Relaxed structures from a DFT study of N on Si's site at the Si core of the basal 90° Shockley partial in SiC (P63mc)

They can include metastable forms and reference structures, such as a clean host or a free molecule. Learned potentials proposed many of the starting structures, and made any amorphous part.

The defect in the dipole's cell (C448NSi447, charge +2, net moment 1 μB), relaxed in r2SCAN:
896
Lattice="19.5304 -20.1947 -1.4829 17.7455 20.1947 1.5496 0 0 12.3107" pbc="T T T"
C 7 -2.982 -0.08
Si 5.322 -2.256 -0.096
C 19.123 -17.958 0.001
Si 20.922 -17.338 -0.012
C 15.713 -15.396 0.025
C 20.996 -15.446 0.006
Si 17.489 -14.778 0.02
Si 22.789 -14.826 0.007
C 17.51 -12.893 0.03
C 22.819 -12.923 0.028
Si 15.75 -12.254 0.036
Si 21.05 -12.282 0.03
Si 26.392 -12.321 0.046
C 10.428 -10.416 0.031
C 15.738 -10.383 0.045
C 21.051 -10.39 0.043
C 26.396 -10.404 0.049
Si 13.964 -9.768 0.045
Si 19.273 -9.754 0.046
Si 24.615 -9.759 0.046
C 8.642 -7.957 0.008
C 29.963 -7.825 0.048
Si 10.414 -7.356 0.042
C 31.776 -5.277 0.018
Si 6.926 -4.855 -0.029
C 33.662 -2.73 0.002
Si 31.884 -2.057 -0.032
C 13.936 -7.894 0.057
C 19.243 -7.861 0.059
C 24.603 -7.844 0.055
Si 15.691 -7.251 0.063
Si 21.014 -7.234 0.06
Si 26.383 -7.201 0.055
C 10.405 -5.509 0.065
C 15.637 -5.37 0.082
C 20.958 -5.343 0.072
C 26.361 -5.282 0.063
Si 12.131 -4.816 0.085
Si 17.384 -4.724 0.081
Si 22.724 -4.704 0.071
Si 28.15 -4.622 0.051
C 12.078 -2.932 0.129
C 17.273 -2.832 0.097
C 22.617 -2.808 0.084
C 28.122 -2.679 0.051
Si 15.477 -2.215 0.114
Si 20.792 -2.194 0.087
Si 26.238 -2.121 0.099
C 15.261 -0.33 0.14
C 20.609 -0.309 0.093
Si 18.789 0.323 0.101
Si 24.15 0.364 0.107
Si 10.313 -2.408 0.158
C 26.055 -0.229 0.156
Si 13.432 0.281 0.192
C 9.893 -0.574 0.456
C 8.304 -0.561 1.106
Si 7.882 -2.394 1.445
C 2.918 -0.317 1.43
C 29.751 -0.199 1.368
Si 4.756 0.292 1.377
C 4.942 2.182 1.441
Si 6.785 2.765 1.444
Si 18.274 -17.316 1.541
C 23.665 -15.473 1.541
Si 20.128 -14.803 1.549
Si 7.761 -7.354 1.541
C 7.771 -5.498 1.525
C 4.42 -2.876 1.455
C 30.989 -2.734 1.541
Si 2.697 -2.212 1.462
Si 34.639 -2.161 1.545
Si 29.205 -2.067 1.512
C 34.859 -0.267 1.528
Si 36.684 0.348 1.529
C 6.827 4.673 1.498
C 12.206 9.787 1.548
Si 10.427 10.435 1.542
Si 15.773 10.42 1.549
C 15.786 12.329 1.53
C 21.093 12.282 1.537
Si 17.574 12.942 1.53
Si 22.866 12.884 1.538
Si 12.223 12.993 1.522
C 17.622 14.839 1.511
C 22.898 14.761 1.516
Si 14.055 15.529 1.508
Si 19.419 15.456 1.506
C 19.53 17.356 1.479
Si 17.788 18.006 1.483
C 18.344 -15.429 1.553
Si 14.852 -14.748 1.563
C 25.492 -12.95 1.578
C 14.866 -12.876 1.571
C 20.158 -12.908 1.565
Si 13.1 -12.253 1.576
Si 18.394 -12.27 1.571
Si 23.717 -12.299 1.571
C 13.089 -10.396 1.582
C 18.389 -10.386 1.583
C 23.723 -10.395 1.583
Si 11.311 -9.803 1.575
Si 16.615 -9.752 1.587
Si 21.941 -9.757 1.584
Si 27.289 -9.758 1.59
C 11.297 -7.945 1.582
C 16.583 -7.868 1.6
C 21.919 -7.854 1.596
C 27.288 -7.829 1.592
Si 13.048 -7.293 1.598
Si 18.346 -7.238 1.601
Si 23.696 -7.22 1.596
Si 29.072 -7.185 1.589
C 13.012 -5.421 1.62
C 18.286 -5.352 1.615
C 23.652 -5.32 1.605
C 29.083 -5.248 1.579
Si 9.534 -4.919 1.605
Si 14.745 -4.747 1.625
Si 20.043 -4.715 1.613
Si 25.427 -4.664 1.604
Si 30.909 -4.651 1.566
C 19.929 -2.822 1.624
C 25.34 -2.758 1.621
Si 18.122 -2.2 1.634
Si 23.485 -2.172 1.621
C 17.934 -0.314 1.642
C 23.285 -0.288 1.63
Si 21.455 0.334 1.625
Si 31.493 0.441 1.603
C 10.517 2.086 1.649
C 15.953 2.205 1.638
C 21.281 2.223 1.611
C 31.63 2.324 1.596
C 26.476 2.368 1.612
Si 12.312 2.771 1.643
Si 17.717 2.839 1.621
Si 23.019 2.865 1.604
Si 33.407 2.924 1.576
Si 28.2 3.014 1.552
C 12.245 4.675 1.6
C 17.629 4.728 1.598
C 22.946 4.747 1.587
C 28.206 4.86 1.559
Si 8.634 5.284 1.562
Si 14.029 5.336 1.597
Si 19.394 5.364 1.591
Si 24.686 5.412 1.574
Si 29.958 5.486 1.589
C 8.64 7.217 1.554
C 13.997 7.246 1.574
C 19.348 7.257 1.574
C 24.658 7.283 1.57
C 29.962 7.339 1.585
Si 12.208 7.868 1.567
Si 17.564 7.884 1.572
Si 22.879 7.885 1.571
Si 28.184 7.927 1.576
C 17.549 9.779 1.555
C 22.859 9.757 1.561
Si 21.089 10.394 1.555
Si 26.394 10.377 1.568
C 9.549 -3.089 1.669
C 14.647 -2.856 1.652
Si 12.863 -2.257 1.677
Si 16.115 0.312 1.666
C 12.58 -0.375 1.758
Si 26.699 0.526 1.806
Si 10.707 0.186 1.892
Si 7.49 0.205 2.753
Si 28.858 0.549 2.824
C 5.611 -0.362 2.887
Si 6.925 -4.856 3.049
C 7 -2.982 2.998
Si 5.321 -2.256 2.982
Si 2.068 0.325 2.98
C 7.689 2.103 2.973
C 2.249 2.215 3.003
Si 4.066 2.825 2.99
Si 5.939 5.329 3.039
C 14.946 14.872 3.044
Si 22.059 15.421 3.046
Si 16.757 15.479 3.046
C 16.861 17.38 3.025
C 19.115 -17.961 3.076
Si 20.917 -17.34 3.065
C 15.704 -15.408 3.095
C 20.994 -15.448 3.084
Si 17.481 -14.784 3.093
Si 22.788 -14.827 3.084
C 17.507 -12.897 3.106
C 22.819 -12.924 3.105
Si 15.747 -12.259 3.111
Si 21.049 -12.283 3.106
Si 26.392 -12.322 3.123
C 10.429 -10.42 3.111
C 15.738 -10.386 3.123
C 21.051 -10.391 3.12
C 26.396 -10.404 3.126
Si 13.963 -9.77 3.124
Si 19.273 -9.754 3.123
Si 24.616 -9.757 3.123
C 8.643 -7.958 3.086
C 13.936 -7.895 3.136
C 19.243 -7.86 3.137
C 24.607 -7.839 3.132
C 29.966 -7.831 3.126
Si 10.414 -7.357 3.12
Si 15.691 -7.251 3.141
Si 21.014 -7.233 3.136
Si 26.389 -7.194 3.13
C 10.405 -5.509 3.143
C 20.956 -5.342 3.148
C 26.37 -5.269 3.133
C 31.793 -5.303 3.109
Si 22.721 -4.703 3.145
Si 28.162 -4.594 3.104
C 33.715 -2.796 3.092
C 28.158 -2.601 3.071
Si 31.953 -2.153 3.086
C 32.275 -0.262 3.08
Si 34.061 0.372 3.083
C 34.232 2.257 3.101
C 29.046 2.391 3.068
Si 9.552 2.691 3.14
Si 25.587 2.966 3.137
Si 30.79 2.985 3.114
C 9.535 4.626 3.118
C 14.946 4.714 3.14
C 20.295 4.733 3.133
C 25.567 4.821 3.121
C 30.829 4.843 3.115
Si 11.328 5.298 3.13
Si 16.72 5.357 3.133
Si 22.05 5.373 3.127
Si 27.315 5.463 3.103
C 11.316 7.224 3.108
C 16.678 7.257 3.114
C 22.009 7.259 3.114
C 27.307 7.319 3.113
Si 9.534 7.861 3.093
Si 14.889 7.88 3.11
Si 20.228 7.881 3.111
Si 25.527 7.902 3.113
C 9.536 9.786 3.081
C 14.88 9.785 3.091
C 20.208 9.767 3.096
C 25.512 9.762 3.107
Si 13.101 10.427 3.084
Si 18.436 10.409 3.091
Si 23.737 10.38 3.099
C 13.112 12.349 3.065
C 18.447 12.308 3.073
C 23.734 12.253 3.082
Si 20.227 12.92 3.072
Si 14.905 12.964 3.064
C 20.273 14.811 3.051
C 15.637 -5.37 3.16
Si 12.131 -4.816 3.163
Si 17.384 -4.723 3.158
C 12.078 -2.932 3.207
C 17.274 -2.831 3.174
C 22.609 -2.806 3.153
Si 10.313 -2.408 3.236
Si 15.478 -2.215 3.191
Si 20.786 -2.191 3.16
Si 26.21 -2.097 3.159
C 15.263 -0.33 3.216
C 20.599 -0.305 3.164
Si 18.784 0.324 3.175
Si 24.059 0.36 3.2
C 13.256 2.174 3.194
C 18.626 2.216 3.162
C 23.891 2.249 3.152
Si 15.031 2.821 3.173
Si 20.379 2.848 3.151
C 25.851 -0.236 3.266
Si 13.433 0.282 3.269
C 9.894 -0.574 3.534
C 8.305 -0.561 4.183
C 29.612 -0.216 4.429
C 4.42 -2.876 4.533
Si 7.882 -2.394 4.523
Si 2.696 -2.213 4.542
C 2.916 -0.317 4.51
Si 4.755 0.291 4.456
Si 31.383 0.413 4.549
C 4.942 2.181 4.52
Si 6.785 2.765 4.522
Si 18.268 -17.314 4.613
C 23.663 -15.473 4.618
C 18.341 -15.428 4.628
Si 14.852 -14.754 4.634
Si 20.126 -14.803 4.625
C 14.866 -12.882 4.647
C 20.157 -12.908 4.642
Si 18.394 -12.27 4.645
Si 23.717 -12.3 4.648
Si 7.762 -7.355 4.619
C 7.771 -5.499 4.603
C 29.073 -5.251 4.643
Si 30.898 -4.663 4.645
C 30.966 -2.756 4.621
Si 34.637 -2.178 4.637
Si 29.175 -2.081 4.587
C 34.863 -0.279 4.628
Si 36.684 0.345 4.619
C 31.609 2.289 4.626
Si 33.384 2.907 4.629
Si 28.182 3.02 4.61
C 6.827 4.673 4.576
C 28.2 4.861 4.636
Si 8.634 5.284 4.639
C 8.64 7.217 4.632
Si 12.209 7.868 4.645
C 12.208 9.786 4.627
C 17.548 9.779 4.633
C 22.859 9.758 4.64
Si 10.428 10.432 4.619
Si 15.772 10.419 4.628
Si 21.089 10.394 4.633
Si 26.395 10.374 4.647
C 15.784 12.329 4.61
C 21.093 12.283 4.615
Si 17.573 12.941 4.609
Si 22.865 12.883 4.616
Si 12.229 12.98 4.607
C 17.621 14.837 4.591
C 22.897 14.761 4.594
Si 14.08 15.496 4.592
Si 19.418 15.455 4.586
C 19.529 17.355 4.559
Si 17.786 18.002 4.566
C 17.986 19.899 4.553
C 25.491 -12.95 4.655
Si 13.1 -12.266 4.653
C 13.089 -10.405 4.661
C 18.389 -10.386 4.659
C 23.722 -10.396 4.659
Si 11.312 -9.807 4.653
Si 16.615 -9.754 4.663
Si 21.94 -9.758 4.661
Si 27.288 -9.759 4.667
C 11.298 -7.948 4.66
C 16.583 -7.869 4.677
C 21.917 -7.856 4.672
C 27.285 -7.831 4.667
Si 13.048 -7.293 4.675
Si 18.346 -7.238 4.678
Si 23.693 -7.224 4.672
Si 29.067 -7.187 4.659
C 13.012 -5.421 4.698
C 18.286 -5.352 4.693
C 23.645 -5.325 4.679
Si 9.534 -4.919 4.683
Si 14.745 -4.747 4.703
Si 20.043 -4.714 4.69
Si 25.419 -4.674 4.672
C 9.55 -3.089 4.746
C 14.648 -2.855 4.73
C 19.93 -2.821 4.701
C 25.316 -2.777 4.674
Si 18.122 -2.199 4.712
Si 23.464 -2.173 4.693
C 17.934 -0.313 4.721
C 23.216 -0.291 4.722
Si 16.116 0.313 4.744
Si 21.421 0.333 4.712
C 10.518 2.086 4.726
C 15.952 2.205 4.716
C 21.271 2.224 4.696
C 26.444 2.39 4.672
Si 12.313 2.771 4.721
Si 17.716 2.839 4.7
Si 23.008 2.869 4.691
C 12.246 4.675 4.678
C 17.629 4.728 4.676
C 22.943 4.749 4.672
Si 14.03 5.335 4.674
Si 19.393 5.364 4.67
Si 24.684 5.414 4.668
Si 29.96 5.47 4.652
C 13.998 7.246 4.652
C 19.348 7.257 4.653
C 24.658 7.284 4.657
C 29.963 7.328 4.661
Si 17.564 7.884 4.65
Si 22.878 7.885 4.653
Si 28.186 7.92 4.657
Si 12.863 -2.257 4.755
C 12.581 -0.375 4.836
Si 26.585 0.539 4.831
Si 10.708 0.186 4.97
Si 7.491 0.205 5.83
Si 28.718 0.561 5.845
C 5.613 -0.362 5.964
Si 20.911 -17.339 6.142
Si 6.926 -4.856 6.127
C 7 -2.982 6.075
C 28.086 -2.674 6.112
Si 5.322 -2.256 6.059
C 32.138 -0.24 6.102
Si 2.067 0.325 6.062
C 7.69 2.102 6.05
C 2.243 2.215 6.082
C 29.048 2.37 6.128
Si 4.064 2.825 6.068
Si 30.789 2.966 6.148
Si 5.938 5.328 6.116
C 20.273 14.811 6.13
C 14.949 14.862 6.139
Si 22.058 15.42 6.125
Si 16.757 15.475 6.131
C 16.863 17.376 6.115
C 19.102 -17.958 6.154
C 15.714 -15.388 6.173
C 20.99 -15.448 6.161
Si 17.49 -14.774 6.17
Si 22.787 -14.827 6.161
C 17.511 -12.892 6.184
C 22.818 -12.924 6.182
Si 15.747 -12.262 6.188
Si 21.048 -12.284 6.184
Si 26.392 -12.322 6.201
C 10.433 -10.428 6.189
C 15.738 -10.389 6.2
C 21.05 -10.392 6.197
C 26.395 -10.405 6.203
Si 13.964 -9.771 6.2
Si 19.272 -9.755 6.201
Si 24.613 -9.761 6.201
C 8.645 -7.96 6.164
C 13.937 -7.896 6.212
C 19.242 -7.862 6.214
C 24.6 -7.846 6.209
C 29.96 -7.827 6.203
Si 10.415 -7.357 6.197
Si 15.691 -7.251 6.218
Si 21.012 -7.235 6.214
Si 26.379 -7.204 6.207
C 10.405 -5.51 6.22
C 15.638 -5.37 6.237
C 20.955 -5.344 6.225
C 26.35 -5.288 6.206
C 31.773 -5.286 6.2
Si 12.131 -4.816 6.24
Si 17.385 -4.723 6.236
Si 22.72 -4.707 6.223
Si 28.135 -4.623 6.167
C 22.606 -2.811 6.234
C 33.67 -2.778 6.181
Si 20.783 -2.191 6.242
Si 26.169 -2.134 6.204
Si 31.884 -2.138 6.171
Si 34.036 0.383 6.152
C 18.623 2.216 6.243
C 23.898 2.243 6.236
C 34.217 2.263 6.169
Si 9.552 2.691 6.218
Si 20.375 2.848 6.234
Si 25.607 2.939 6.226
C 9.535 4.626 6.196
C 14.946 4.714 6.218
C 20.293 4.733 6.213
C 25.576 4.8 6.215
C 30.831 4.823 6.184
Si 11.328 5.298 6.208
Si 16.72 5.357 6.212
Si 22.047 5.374 6.209
Si 27.324 5.446 6.19
C 11.316 7.224 6.186
C 16.677 7.257 6.192
C 22.007 7.259 6.194
C 27.311 7.306 6.196
Si 9.534 7.861 6.171
Si 14.889 7.88 6.188
Si 20.227 7.882 6.19
Si 25.531 7.898 6.196
C 9.535 9.785 6.158
C 14.88 9.785 6.171
C 20.207 9.767 6.175
C 25.515 9.759 6.187
Si 13.101 10.426 6.166
Si 18.436 10.408 6.17
Si 23.739 10.378 6.177
C 13.112 12.347 6.153
C 18.446 12.308 6.152
C 23.735 12.252 6.16
Si 20.226 12.919 6.15
Si 14.905 12.958 6.151
C 12.078 -2.932 6.285
C 17.276 -2.831 6.253
Si 10.314 -2.408 6.313
Si 15.479 -2.215 6.269
C 15.264 -0.33 6.295
C 20.586 -0.306 6.256
C 25.797 -0.271 6.298
Si 13.433 0.282 6.347
Si 18.778 0.323 6.26
Si 24.026 0.351 6.27
C 13.256 2.174 6.271
Si 15.031 2.821 6.252
C 9.894 -0.574 6.611
C 8.305 -0.561 7.261
Si 4.758 0.291 7.532
C 4.422 -2.877 7.611
Si 7.882 -2.394 7.6
Si 2.699 -2.212 7.619
C 2.922 -0.317 7.586
C 28.608 -0.215 7.591
C 4.942 2.181 7.596
Si 6.785 2.765 7.599
C 19.529 17.355 7.64
Si 17.785 18.003 7.65
C 17.985 19.9 7.639
Si 18.265 -17.311 7.698
C 23.664 -15.473 7.695
C 18.339 -15.427 7.708
Si 14.864 -14.758 7.724
Si 20.126 -14.802 7.705
C 25.491 -12.951 7.733
C 14.868 -12.885 7.729
C 20.157 -12.908 7.721
Si 13.103 -12.264 7.728
Si 18.394 -12.27 7.725
Si 23.716 -12.301 7.725
C 13.091 -10.404 7.735
C 18.389 -10.387 7.738
C 23.721 -10.398 7.736
Si 11.314 -9.807 7.729
Si 16.615 -9.754 7.74
Si 21.939 -9.759 7.738
Si 27.285 -9.761 7.745
C 11.298 -7.947 7.737
C 21.915 -7.858 7.75
C 27.279 -7.835 7.745
Si 7.762 -7.355 7.696
Si 23.69 -7.228 7.75
Si 29.059 -7.188 7.736
C 7.772 -5.499 7.68
C 29.047 -5.256 7.721
Si 30.846 -4.619 7.721
C 30.836 -2.659 7.696
Si 34.612 -2.162 7.717
Si 28.936 -2.106 7.68
C 34.819 -0.262 7.713
Si 36.665 0.349 7.696
Si 31.652 0.54 7.651
C 26.527 2.278 7.745
C 31.639 2.352 7.705
Si 33.421 2.947 7.708
Si 28.229 2.972 7.689
C 6.827 4.673 7.653
C 28.216 4.821 7.726
Si 8.634 5.284 7.717
Si 19.392 5.364 7.749
Si 24.688 5.404 7.748
Si 29.976 5.432 7.738
C 8.64 7.217 7.71
C 13.997 7.246 7.73
C 19.347 7.257 7.731
C 24.658 7.277 7.736
C 29.97 7.301 7.744
Si 12.208 7.868 7.723
Si 17.563 7.884 7.728
Si 22.879 7.883 7.731
Si 28.192 7.91 7.735
C 12.206 9.786 7.707
C 17.548 9.779 7.712
C 22.86 9.756 7.717
Si 10.426 10.434 7.696
Si 15.772 10.419 7.708
Si 21.089 10.394 7.711
Si 26.399 10.372 7.725
C 15.786 12.327 7.694
C 21.094 12.282 7.692
Si 17.573 12.94 7.69
Si 22.866 12.883 7.693
Si 12.221 12.989 7.691
C 17.622 14.838 7.674
C 22.898 14.76 7.671
Si 14.063 15.506 7.675
Si 19.418 15.455 7.666
C 16.583 -7.869 7.754
Si 13.049 -7.293 7.752
Si 18.346 -7.238 7.756
C 13.012 -5.421 7.775
C 18.287 -5.352 7.771
C 23.641 -5.33 7.759
Si 9.534 -4.919 7.76
Si 14.745 -4.747 7.78
Si 20.044 -4.716 7.769
Si 25.414 -4.685 7.753
C 9.55 -3.089 7.823
C 14.648 -2.855 7.807
C 19.932 -2.822 7.784
C 25.315 -2.784 7.759
Si 12.863 -2.257 7.832
Si 18.123 -2.2 7.792
Si 23.465 -2.18 7.775
C 17.933 -0.314 7.805
C 23.229 -0.297 7.811
Si 16.115 0.312 7.825
Si 21.428 0.33 7.798
Si 26.673 0.399 7.779
C 10.517 2.086 7.804
C 15.952 2.205 7.795
C 21.276 2.222 7.776
Si 12.313 2.771 7.799
Si 17.715 2.839 7.78
Si 23.015 2.865 7.771
C 12.245 4.675 7.756
C 17.627 4.728 7.755
C 22.945 4.746 7.751
Si 14.029 5.336 7.752
C 12.581 -0.375 7.914
Si 10.708 0.186 8.047
Si 7.492 0.205 8.908
C 5.614 -0.362 9.042
Si 5.324 -2.256 9.137
C 32.145 -0.259 9.124
Si 2.07 0.325 9.132
Si 29.236 0.542 9.14
C 7.69 2.103 9.128
Si 4.065 2.826 9.143
C 19.115 -17.954 9.228
Si 20.919 -17.337 9.217
C 20.994 -15.446 9.239
Si 22.789 -14.826 9.239
C 8.644 -7.958 9.241
Si 6.926 -4.856 9.204
C 7.001 -2.982 9.152
C 28.051 -2.732 9.243
Si 31.844 -2.081 9.225
C 2.245 2.216 9.155
C 29.103 2.353 9.24
Si 5.939 5.328 9.194
Si 9.534 7.862 9.249
C 9.534 9.786 9.236
C 14.878 9.787 9.249
Si 13.099 10.429 9.244
Si 18.437 10.408 9.248
C 18.448 12.307 9.231
C 23.736 12.251 9.237
C 13.108 12.354 9.232
Si 20.228 12.919 9.228
Si 14.902 12.965 9.229
C 20.275 14.81 9.208
C 14.941 14.872 9.217
Si 22.059 15.42 9.202
Si 16.75 15.481 9.209
C 16.847 17.386 9.191
C 15.701 -15.414 9.264
Si 17.486 -14.785 9.254
C 17.507 -12.898 9.263
C 22.819 -12.923 9.26
Si 15.749 -12.256 9.266
Si 21.05 -12.283 9.262
Si 26.392 -12.322 9.279
C 10.431 -10.422 9.264
C 15.739 -10.385 9.276
C 21.051 -10.391 9.276
C 26.395 -10.406 9.282
Si 13.964 -9.769 9.276
Si 19.272 -9.754 9.279
Si 24.612 -9.763 9.279
C 13.937 -7.895 9.289
C 19.243 -7.861 9.292
C 24.596 -7.851 9.287
C 29.957 -7.822 9.28
Si 10.415 -7.357 9.274
Si 15.691 -7.251 9.296
Si 21.013 -7.235 9.292
Si 26.374 -7.211 9.287
C 10.405 -5.509 9.297
C 15.638 -5.37 9.315
C 20.957 -5.344 9.305
C 26.34 -5.3 9.291
C 31.758 -5.254 9.266
Si 12.131 -4.816 9.318
Si 17.385 -4.724 9.314
Si 22.723 -4.707 9.305
Si 28.121 -4.648 9.266
C 17.274 -2.832 9.331
C 22.616 -2.812 9.321
C 33.645 -2.758 9.252
Si 15.478 -2.215 9.347
Si 20.79 -2.194 9.324
Si 26.182 -2.155 9.299
C 20.6 -0.309 9.34
C 25.941 -0.266 9.342
Si 18.784 0.323 9.342
Si 24.101 0.35 9.327
Si 33.979 0.401 9.266
C 13.255 2.174 9.35
C 18.626 2.215 9.321
C 23.926 2.237 9.304
C 34.206 2.275 9.258
Si 9.552 2.691 9.295
Si 15.03 2.821 9.33
Si 20.379 2.847 9.311
Si 25.649 2.897 9.291
Si 30.846 2.924 9.305
C 9.535 4.626 9.274
C 14.945 4.714 9.296
C 20.293 4.732 9.291
C 25.59 4.771 9.277
C 30.857 4.79 9.297
Si 11.328 5.298 9.286
Si 16.719 5.357 9.29
Si 22.047 5.372 9.285
Si 27.328 5.44 9.262
C 11.315 7.223 9.264
C 16.676 7.258 9.27
C 22.006 7.257 9.27
C 27.311 7.301 9.269
Si 14.888 7.881 9.266
Si 20.226 7.881 9.267
Si 25.532 7.898 9.269
C 20.208 9.766 9.252
C 25.516 9.758 9.263
Si 23.74 10.377 9.254
C 12.078 -2.931 9.362
Si 10.313 -2.408 9.391
C 15.262 -0.33 9.374
Si 13.432 0.281 9.425
C 9.894 -0.574 9.689
C 8.305 -0.561 10.338
Si 4.757 0.292 10.609
C 4.422 -2.876 10.687
Si 7.882 -2.394 10.678
Si 2.699 -2.212 10.694
C 2.921 -0.316 10.661
C 28.651 -0.209 10.708
C 4.942 2.182 10.673
Si 6.785 2.765 10.676
C 6.827 4.673 10.731
C 17.621 14.84 10.748
C 22.899 14.76 10.749
Si 14.051 15.526 10.747
Si 19.419 15.456 10.741
C 19.528 17.356 10.714
Si 17.785 18.006 10.721
C 17.99 19.902 10.704
Si 18.291 -17.303 10.78
C 23.665 -15.472 10.773
C 18.35 -15.421 10.788
Si 20.132 -14.799 10.783
Si 14.867 -14.736 10.804
C 25.492 -12.95 10.812
C 14.872 -12.87 10.805
C 20.16 -12.905 10.799
Si 13.101 -12.256 10.806
Si 18.394 -12.27 10.803
Si 23.717 -12.3 10.804
C 13.09 -10.398 10.812
C 18.389 -10.387 10.815
C 23.721 -10.397 10.816
Si 11.312 -9.803 10.806
Si 16.615 -9.753 10.819
Si 21.94 -9.758 10.817
Si 27.287 -9.76 10.823
C 11.297 -7.945 10.814
C 16.583 -7.868 10.832
C 21.917 -7.856 10.829
C 27.282 -7.832 10.825
Si 7.761 -7.354 10.774
Si 13.048 -7.292 10.83
Si 18.346 -7.238 10.834
Si 23.693 -7.225 10.829
Si 29.064 -7.186 10.821
C 7.772 -5.498 10.757
C 18.287 -5.353 10.849
C 23.648 -5.326 10.84
C 29.056 -5.25 10.811
Si 9.534 -4.918 10.838
Si 20.044 -4.716 10.848
Si 25.423 -4.676 10.841
Si 30.857 -4.608 10.803
C 30.85 -2.624 10.778
Si 28.953 -2.096 10.772
Si 34.623 -2.15 10.773
C 34.86 -0.258 10.761
Si 36.685 0.354 10.758
C 21.288 2.221 10.849
C 26.546 2.284 10.828
Si 23.028 2.86 10.839
Si 33.421 2.901 10.829
Si 28.234 2.997 10.792
C 12.245 4.675 10.833
C 17.627 4.728 10.832
C 22.949 4.742 10.822
C 28.217 4.841 10.794
Si 8.634 5.284 10.795
Si 14.029 5.336 10.83
Si 19.392 5.364 10.825
Si 24.693 5.399 10.812
Si 29.971 5.465 10.811
C 8.64 7.217 10.787
C 13.996 7.247 10.808
C 19.346 7.258 10.808
C 24.66 7.273 10.805
C 29.967 7.323 10.813
Si 12.208 7.868 10.8
Si 17.563 7.885 10.806
Si 22.881 7.882 10.805
Si 28.188 7.919 10.808
C 12.204 9.787 10.783
C 17.548 9.779 10.789
C 22.861 9.755 10.794
Si 10.426 10.437 10.774
Si 15.772 10.421 10.785
Si 21.09 10.393 10.788
Si 26.397 10.375 10.801
C 15.786 12.331 10.769
C 21.095 12.281 10.77
Si 17.574 12.942 10.765
Si 22.867 12.883 10.771
Si 12.214 13.004 10.763
C 13.012 -5.421 10.853
Si 14.745 -4.747 10.858
C 9.55 -3.089 10.901
C 14.647 -2.856 10.885
C 19.931 -2.824 10.861
C 25.34 -2.768 10.864
Si 12.863 -2.257 10.91
Si 18.123 -2.201 10.869
Si 23.488 -2.18 10.861
C 17.933 -0.316 10.881
C 23.302 -0.294 10.88
Si 16.115 0.312 10.902
Si 21.462 0.332 10.871
Si 26.78 0.41 10.863
C 10.517 2.086 10.881
C 15.952 2.205 10.872
C 31.647 2.219 10.941
Si 12.312 2.771 10.876
Si 17.716 2.839 10.856
C 12.58 -0.375 10.992
Si 10.707 0.186 11.125
N 31.321 0.824 11.441
Si 7.491 0.205 11.986
C 5.612 -0.362 12.12
Si 29.537 0.644 12.066
C 32.224 -0.034 12.223
Si 2.07 0.326 12.21
C 7.69 2.103 12.205
C 2.247 2.216 12.233
Si 4.066 2.826 12.221
Si 34.071 0.421 12.292
C 34.261 2.283 12.349
C 29.087 2.405 12.317
C 25.586 4.789 12.346
Si 5.939 5.329 12.272
Si 27.324 5.455 12.336
C 11.315 7.223 12.341
C 16.676 7.258 12.347
C 22.007 7.257 12.345
C 27.31 7.313 12.343
Si 9.534 7.862 12.326
Si 14.888 7.881 12.343
Si 20.227 7.881 12.344
Si 25.53 7.901 12.342
C 9.535 9.787 12.314
C 14.878 9.786 12.325
C 20.208 9.766 12.329
C 25.514 9.761 12.339
Si 13.099 10.43 12.317
Si 18.437 10.409 12.324
Si 23.738 10.379 12.331
C 18.449 12.308 12.306
C 23.735 12.252 12.315
C 13.109 12.355 12.299
Si 20.228 12.919 12.304
Si 14.902 12.97 12.302
C 20.275 14.81 12.284
C 14.939 14.881 12.286
Si 22.059 15.421 12.279
Si 16.752 15.484 12.281
C 16.851 17.387 12.262
C 13.255 2.174 12.427
C 18.628 2.215 12.395
C 23.924 2.243 12.378
Si 9.552 2.691 12.373
Si 15.03 2.821 12.407
Si 20.381 2.847 12.384
Si 25.636 2.92 12.363
Si 30.813 3.058 12.413
C 9.535 4.626 12.351
C 14.945 4.714 12.374
C 20.295 4.732 12.365
C 30.842 4.881 12.361
Si 11.328 5.298 12.363
Si 16.719 5.357 12.367
Si 22.049 5.372 12.358
C 17.991 19.903 13.779
